First-principles data

Formula	System	Method	Remark	Ground-state q$_{Bader}$(Ir) [e]	net Bader charge of the core-ionized iridium atom, core-hole charge included [e]
bare Ir(111) surface	surface Ir atom (bonded to 9 Ir, and to C and Ru of the adsorbate; level with the adsorbate-free surface's top heavy atom) beside reacted Ru(EtCp)2 (split into C14H17Ru (on Ir) and H (on Ir)), adsorbate coverage of 0.98 per nm²	r²SCAN on r²SCAN+rVV10 geometries	other products may be lower	-0.01	-0.17